Computed values

Task: estimate the DD-PBE0 on HSE06 geometries result for a magnesium–zinc defect pair ($\mathrm{Mg_{Ga}}$–$\mathrm{Zn_{Ga}}$) in cubic GaP (charge -1, spin 1/2, about Cs symmetry, nucleus: P with 2 Ga at 2.32 Å, 1 Zn at 2.36 Å and 1 Mg at 2.52 Å, with the most spin) (remark: probably depends on the cell's size; the isotropic part lacks core polarization).
Answer: isotropic ³¹P hyperfine coupling a 40.1 MHz and axial ³¹P hyperfine coupling b (A∥ = a + 2b) 92.3 MHz